Computed values

compound & system & method & remark & log10 of the uptake selectivity for Si$_3$N$_4$ over SiO$_2$ (ratio of rates) at 150 °C & log10 of the uptake selectivity for Si$_3$N$_4$ over SiO$_2$ (ratio of rates) at 250 °C & log10 of the uptake selectivity for Si$_3$N$_4$ over SiO$_2$ (ratio of rates) at 350 °C \\
\hline
amorphous Si$_3$N$_4$ film surface (4.3 NH$_2$/nm² and 4.3 NH/nm²) against amorphous SiO$_2$ film surface (4.1 OH/nm²) & initial uptake of tetrakis(dimethylamido)molybdenum with no inhibitor, precursor at 10 Pa & transition-state theory on rev-vdW-DF2//r2SCAN+rVV10 (no better than guessing on published processes) & this method missed its lab check on sticking probabilities; first steps on ideal surfaces, not a film's selectivity; one patch of a glass that a learned potential made; the reference surface relaxed to a lower form; the slab has a lower form; this approach missed its lab check on selectivity; uptake on SiO2 may be too high & -7.3 & -7.2 & -7.1 \\